Task: estimate the r²SCAN+rVV10 result for Cs3Sc8Zr4O8N8 in R-3m.
Answer: modulus of elasticity in shear 37 GPa and E-modulus 102 GPa

Task: estimate the r2SCAN meta-GGA result for the lithium gadolinium molybdenum oxide LiGdMo2O8 in P2/c.
Answer: modulus of elasticity in shear 34 GPa and E-modulus 90 GPa

Q: What does r2SCAN meta-GGA give for Fe3Co2Al3 in R3m?
A: The modulus of elasticity in shear is 84 GPa and the E-modulus is 216 GPa.

Q: What does r²SCAN+rVV10 give for the cesium aluminum oxide Cs3Al11O18 in P-3m1?
A: The modulus of elasticity in shear is 53 GPa and the E-modulus is 137 GPa.

Q: What does r2SCAN meta-GGA give for the Ir-Be-Ga compound Ir10Be3Ga7 in P4mm?
A: The modulus of elasticity in shear is 115 GPa and the E-modulus is 300 GPa.

Task: estimate the r²SCAN+rVV10 result for the scandium aluminum carbide ScAl3C3 in P63/mmc.
Answer: modulus of elasticity in shear 152 GPa and E-modulus 355 GPa

Q: What does r2SCAN meta-GGA give for CsTi15O6N12 in P-31m?
A: The modulus of elasticity in shear is 57 GPa and the E-modulus is 147 GPa.

Task: estimate the r2SCAN meta-GGA result for ordered CsBa0.5Sr0.5SiTe3 in C2.
Answer: modulus of elasticity in shear 9 GPa and E-modulus 22 GPa

Task: estimate the r2SCAN meta-GGA result for the Ta-Pd compound TaPd3 in Pmmn.
Answer: modulus of elasticity in shear 89 GPa and E-modulus 236 GPa

Q: What does r2SCAN meta-GGA give for LiAlSi2N4 in I-4?
A: The modulus of elasticity in shear is 134 GPa and the E-modulus is 329 GPa.

Q: What does r2SCAN meta-GGA give for rhombohedral KNbO3 in R3m?
A: The modulus of elasticity in shear is 41 GPa and the E-modulus is 111 GPa.

Task: estimate the r²SCAN+U result for Co35BO36 in Pm.
Answer: modulus of elasticity in shear 37 GPa and E-modulus 102 GPa

Q: What does r2SCAN meta-GGA give for ordered Ta1.5Nb0.5Ni in Cmmm?
A: The modulus of elasticity in shear is 91 GPa and the E-modulus is 239 GPa.

Q: What does r²SCAN+rVV10 give for the indium gallium aluminum arsenide In2Ga3AlAs6 in P1?
A: The modulus of elasticity in shear is 40 GPa and the E-modulus is 100 GPa.

Q: What does r²SCAN+U give for MnTi3O8 in P2/m?
A: The modulus of elasticity in shear is 68 GPa and the E-modulus is 183 GPa.

Task: estimate the r²SCAN+rVV10 result for the magnesium zirconium chloride MgZrCl6 in P-31c.
Answer: modulus of elasticity in shear 10 GPa and E-modulus 24 GPa

Task: estimate the r2SCAN meta-GGA result for SmBO3 in C2/c.
Answer: modulus of elasticity in shear 47 GPa and E-modulus 125 GPa

Task: estimate the r2SCAN meta-GGA result for the aluminum fluoride AlF3 in Cmcm.
Answer: modulus of elasticity in shear 67 GPa and E-modulus 140 GPa

Task: estimate the r2SCAN meta-GGA result for the Pd-Cu-Zn compound PdCu2Zn5 in I4/mmm.
Answer: modulus of elasticity in shear 35 GPa and E-modulus 96 GPa

Task: estimate the r2SCAN meta-GGA result for the actinium bismuth oxide Ac4Bi2O in I4/mmm.
Answer: modulus of elasticity in shear 25 GPa and E-modulus 65 GPa

Q: What does DFT-LDA give for Y4Hf5N10 in P2/m?
A: The modulus of elasticity in shear is 130 GPa and the E-modulus is 323 GPa.

Task: estimate the r2SCAN meta-GGA result for ordered Ta0.8Nb0.2C in P63/mmc.
Answer: modulus of elasticity in shear 207 GPa and E-modulus 514 GPa

Task: estimate the r2SCAN meta-GGA result for BaSrW2O8 in I-4.
Answer: modulus of elasticity in shear 30 GPa and E-modulus 78 GPa

Task: estimate the r2SCAN meta-GGA result for BaSr2Ca2Si2N6 in C2/c.
Answer: modulus of elasticity in shear 42 GPa and E-modulus 108 GPa